{"formula": "In5N2PAs2", "sg": "R3m", "xc": "LDA", "remark": "doubtful: it includes the strain energy of another functional's geometry", "formation enthalpy [eV per atom]": 0.0}